Interstitial Cd in diamond cubic Si (Fd-3m) (charge +1, spin 1/2, about Td symmetry, nucleus: Si with 4 Si at 2.35 Å, 9.73 Å from the atom with the most spin, mean of 12 alike) was studied in PBEsol on HSE06 geometries (remark: this charge is never the stable one; probably depends on the cell's size; the isotropic part lacks core polarization), where its Si-29 contact hyperfine constant equals -3.56 MHz and its anisotropic HF interaction constant b for ²⁹Si (defined by A∥ = a + 2b) equals -0.28 MHz.
the aqueous cleavage of the Zn-O bond of Zn(OH)(H2O)2-OZn(OH)(H2O)2 (a cluster model of an oxide of In, Ga, Zn or Sn, such as IGZO or ITO) by HO2⁻ (keeping its O-O bond) (3 added explicit waters, c(etchant) = 1 mol/L, via initial addition of the new group to the metal) was studied in ωB97M-V/C-PCM//B3LYP-D4 (remark: this method missed its lab check; the metal has fewer neighbors than in many solids, so may react far more easily than its film; the metal may hold too few waters; ωB97M-V's barriers on metals are below measured ones; forms with a further bridge, which can be much lower, were left out), where its effective activation Gibbs energy at 25 °C (maximum rise above the lowest preceding minimum, reactants included) equals 30.2 kJ/mol and its log₁₀(k_TST/s⁻¹) per bond (25 °C, [etchant] = 1 M) equals 7.5.
Within r²SCAN, an unsupported (100) film with a thickness of 3.08 nm, made of Ir (No. 225) (16 monolayers, 300 K, transport along [011]) (remark: not checked against measurements) is found to have a width-normalised ballistic conductance for a chemical potential shift of -0.2 eV of 64.2 G₀/nm, a width-normalised ballistic conductance for a chemical potential shift of -0.1 eV of 65.3 G₀/nm, a width-normalised ballistic conductance for a chemical potential shift of +0.1 eV of 68.3 G₀/nm and a width-normalised ballistic conductance for a chemical potential shift of +0.2 eV of 68.1 G₀/nm.
Within HSE06 on r2SCAN geometries, an O atom (neighbours Ga at 1.90 Å (which has 4 O), Ga at 1.90 Å (5 O), Ga at 2.12 Å (5 O), Zn at 2.14 Å (4 O); 3.09 Å from the defect) at an O vacancy (charge +2; the missing O was bonded to 3 Ga and 1 Zn; nearest metals Ga at 2.1 Å, Ga at 2.3 Å, Ga at 2.8 Å, Zn at 2.9 Å and Ga at 3.1 Å) in gallium zinc oxide (amorphous, 5 Ga per 1 Zn) (remark: such values missed their lab check; a learned potential made the glass; includes a lasting rearrangement of the glass) is found to have a C_Q(¹⁷O) of 3.72 MHz and an asymmetry η_Q of the quadrupole coupling tensor of 0.54.
The recoil ejection of Ge from the surface of clean Si₀.₅Ge₀.₅(100) p(2x2) slab with tilted dimers (kick 25° from the outward normal at a random open azimuth to the Ge atom, which has 2 Ge-Ge and 1 Ge-Si bonds to the surface and is outermost, 1.22 nm² cell at 0 K) was studied in r2SCAN molecular dynamics (remark: not checked against measurements), where its outward kinetic energy of escaped germanium (estimated, 6.7 eV recoil) equals 0.01 eV, its outward kinetic energy of escaped germanium (estimated, 7.068 eV recoil) equals 0.40 eV and its outward kinetic energy of escaped germanium (estimated, 8.787 eV recoil) equals 1.95 eV.
Within RPBE on r2SCAN geometries, Ta diffusing by the vacancy mechanism in TiAl₃ (No. 139) (occupying the Al lattice site, associated with a missing Al atom) (remark: the same calculation in r2SCAN missed its lab check; a lower, disordered structure isn't counted; an upper bound) is found to have an extrinsic diffusion activation energy (fixed vacancy concentration) of 0.99 eV.
surface-bound OH on the mixed Al/Co-terminated (110) plane of CoAl (in-plane cell area 0.91 nm²) was studied in optB88-vdW//rev-vdW-DF2 (remark: not checked against measurements; the surface itself rearranges; the program warned about an electronic state), where its adsorbate formation energy averaged over the layer, 13.2 nm⁻², with chemical potentials set by H₂O(g) and H₂(g) equals -1.00 eV.
The As–N complex (As_{Si}–N_{O}) in α-quartz SiO₂ (charge -1, spin 1/2, about C1 symmetry, nucleus: O with 1 Si at 1.61 Å and 1 As at 1.80 Å, 1.8 Å from the atom with the most spin) was studied in HSE (remark: this charge is never the stable one), where its isotropic ¹⁷O hyperfine constant A_iso equals -55.8 MHz, its ¹⁷O dipolar hyperfine coupling T (A∥ = a_iso + 2T) equals -4.34 MHz, its e²qQ/h for ¹⁷O equals -7.20 MHz, its asymmetry of the EFG tensor equals 0.35, its net unpaired spin inside the atomic Voronoi polyhedron equals 0.029 electrons and its spin-up minus spin-down s occupation in the atom's PAW sphere equals 0.006 electrons.
Within r2SCAN + Boltzmann transport with a constant relaxation time, high-temperature LaIr₂Si₂ (r2SCAN-relaxed structure) (remark: this method missed its lab check on Hall coefficients for a constant mean free path; so anisotropic that a polycrystal's value can lie far from the mean) is found to have a weak-field ordinary Hall coefficient at 295 K with the magnetic field along the a axis of 6.11 ×10⁻¹⁰ m³/C, an ordinary Hall resistivity per unit field ρ_H/B at 295 K for weak B along c (negative for electron-like conduction) of 0.024 ×10⁻¹⁰ m³/C and an orientationally averaged weak-field ordinary Hall coefficient at 295 K of 4.08 ×10⁻¹⁰ m³/C.
Within PBE0-D3(BJ)//ωB97X-D3(BJ), gaseous CoI (name: cobalt monoiodide) (remark: not checked against measurements) is found to have an ionisation energy (vertical) of 8.17 eV.
Within optB88-vdW on rev-vdW-DF2 geometries, an ordered monolayer of the carboxylic acid C9H18O2 (R-COOH → RCOO* + H*, R = octyl, H* on a surface anion) on bare monoclinic ZrO2(-111) (remark: this kind of calculation missed its lab check) is found to have a grafting density that minimizes the energy per molecule (candidates 2.25 and 4.51) of 2.25 molecules/nm².
Within HSE, Ru on Al's site in CuAu-ordered GaAlAs2 (P-4m2) (an ordered alloy) is found to have an emission FWHM at 300 K for electron capture in charge state +1 of 0.25 eV.
Within r²SCAN, the 11 O atoms (those within 4 Å of the defect) at an O vacancy (charge 0; the missing O was bonded to 3 In and 1 Zn; nearest metals Zn at 1.9 Å, In at 2.0 Å, In at 2.1 Å, In at 2.3 Å and In at 3.7 Å) in amorphous In-Ga-Zn oxide (In:Ga:Zn = 4:1:1) (remark: not checked against measurements; a learned potential made the glass; it may ionize in a larger cell) is found to have a mean initial-state ΔE_B(O 1s) relative to the same atoms with no defect of 0.17 eV.
Within transition-state theory on r2SCAN+rVV10, the reaction RuCp2 → C10H9Ru* + H* (by C-H scission; RuCp2 = bis(cyclopentadienyl)ruthenium) at a full inhibitor layer of aniline (bound by aniline → C6H6N* + ½ H2; 5.4 per nm²) on clean (111) facet of Cu (1.48 nm² surface unit cell, gas-phase pressure of 10 Pa) (remark: not checked against measurements; a surface atom is drawn up, over an unknown barrier; from a constrained structure, not a true saddle; with estimated vibrations) is found to have an Arrhenius activation energy of the reaction from the adsorbed state at 250 °C of 3.34 eV, a base-10 logarithm of the Arrhenius A factor for reaction from the adsorbed precursor state in s⁻¹ at 250 °C of 12.7, a log k (base 10, k in s⁻¹) for the surface reaction from the adsorbed state at 250 °C of -19.4 and a log10 of the reactive sticking coefficient at 250 °C of -32.4.
Within r2SCAN+rVV10, the reaction HCl(g) → Cl(surface) + 1/2 H2(g) on clean Pd(110) surface after uptake of 2.3 Cl atoms/nm² (surface area of 0.86 nm² per cell) (remark: this method missed its lab check; its electronic state is in doubt; r2SCAN+rVV10's magnetism here may be an artefact) is found to have an average reaction energy from zero to this coverage of -1.23 eV.
the gas-phase dissociative electron attachment e⁻ + SiMe3(OPh) → SiMe3 + OPh⁻ was studied in B2GP-PLYP-D3(BJ)//ωB97X-D3(BJ) (remark: not checked against measurements), where its thermodynamic threshold energy at 0 K equals 2.11 eV.